Simulation summary

crystal	functional	vertical distance across the interface [Å]
Fe(110)/HfO2(−111) (baddeleyite type) interface	r²SCAN+rVV10	1.46
Pd(111)/ZrO2(001) (tetragonal zirconia type) interface	r²SCAN+rVV10	1.94
Rh(001)/orthorhombic perovskite-structured CaTiO3(100) interface	r²SCAN+rVV10	1.83
Ni(001)/calcite-structured MgCO3(10−14) interface	r²SCAN+rVV10	2.17
Pb(111) on Sr2TiO4(001) (K2NiF4 structure)	r²SCAN+rVV10	3.01
Hf(0001)/orthorhombic perovskite-structured SrHfO3(001) interface	r²SCAN+rVV10	1.33
Ir(111)/orthorhombic perovskite-structured CaTiO3(100) interface	r²SCAN+rVV10	2.05
Fe(110) on CaWO4(112) (scheelite structure)	r²SCAN+rVV10	1.36
Cr(110) on TiO2-ended BaTiO3(001) (cubic perovskite structure)	r²SCAN+rVV10	1.63
Ir(001) on La2O3(0001) (A-type sesquioxide structure)	r²SCAN+rVV10	1.95
Ta(110) on ZrO2(001) (tetragonal zirconia structure)	r²SCAN+rVV10	1.35
V(110)/orthorhombic perovskite-structured NaTaO3(001) interface	r²SCAN+rVV10	1.20